First-principles data

Within PBE+D3(BJ), Sn2S3Se [P3m1] (+3% biaxial strain parallel to (11-20), zero out-of-plane strain) is found to have a mean nearest-neighbour distance of 2.617 Å, a shortest Se nearest-neighbour distance of 2.698 Å and a first-shell Se bond distance (max.) of 2.727 Å.
Within LDA, Ag5NiSn2 intermetallic [Pmm2] (uniaxial strain ∥ [100]: +2%, transverse dimensions constant) is found to have a mean nearest-neighbour distance of 2.787 Å, a shortest Ni nearest-neighbour distance of 2.720 Å and a first-shell Ni bond distance (max.) of 2.948 Å.
AuPb2Ga2 intermetallic [Aea2] (keeping the AuPb2Sn2 lattice) was studied in PBE, where its mean nearest-neighbour distance equals 2.902 Å and its ⟨d⟩ from the Ga site to its 4 NNs equals 2.890 Å.
Within PBE, potassium manganese sulfide (KMnS2) [C2/c] (uniaxial strain ∥ [100]: +1.6%, transverse dimensions constant) is found to have a mean nearest-neighbour distance of 2.473 Å, a shortest K nearest-neighbour distance of 3.338 Å and a first-shell K bond distance (max.) of 3.552 Å.
FeAl2O4 [Fd-3m] (+2.25% biaxial strain in the (001) plane, other dimensions held) was studied in PBEsol, where its mean nearest-neighbour distance equals 1.943 Å, its shortest Fe nearest-neighbour distance equals 2.001 Å and its first-shell Fe bond distance (max.) equals 2.001 Å.
A sheet of InGaSSe (+0.5% in-plane biaxial strain) was studied in r²SCAN, where its mean nearest-neighbour distance equals 2.507 Å, its thickness d from the bottommost to the topmost atom equals 4.976 Å, its shortest Ga nearest-neighbour distance equals 2.412 Å and its first-shell Ga bond distance (max.) equals 2.623 Å.
Within PBEsol, a sheet of GeBi2Te4 (+2% in-plane biaxial strain) is found to have a mean nearest-neighbour distance of 3.026 Å, a thickness d from the bottommost to the topmost atom of 10.71 Å, a shortest Ge nearest-neighbour distance of 2.998 Å and a first-shell Ge bond distance (max.) of 2.998 Å.
A sheet of AsSbSe3 was studied in PBEsol, where its mean nearest-neighbour distance equals 2.719 Å, its thickness d from the bottommost to the topmost atom equals 6.633 Å, its unit-cell edge length a equals 3.867 Å and its ⟨d⟩ from the As site to its 6 NNs equals 2.719 Å.
Within PBEsol, Be4TeO7 [F-43m] (-1.5% biaxial strain in the (111) plane, other dimensions held) is found to have a mean nearest-neighbour distance of 1.636 Å, a shortest Te nearest-neighbour distance of 1.916 Å and a first-shell Te bond distance (max.) of 1.917 Å.
wurtzite cadmium telluride [P63mc] (+2.25% shear, axes [0001] and [1-100]) was studied in PBE, where its mean nearest-neighbour distance equals 2.852 Å, its shortest Te nearest-neighbour distance equals 2.851 Å and its first-shell Te bond distance (max.) equals 2.861 Å.
Within PBEsol, Zr4Nb2C3N3 [P-3m1] (uniaxial strain ∥ [11-20]: +3.6%, transverse dimensions constant) is found to have a mean nearest-neighbour distance of 2.260 Å, a shortest C nearest-neighbour distance of 2.220 Å and a first-shell C bond distance (max.) of 2.325 Å.
TaC [Fm-3m] (on the lattice of VC) was studied in PBE, where its mean nearest-neighbour distance equals 2.079 Å and its ⟨d⟩ from the Ta site to its 6 NNs equals 2.079 Å.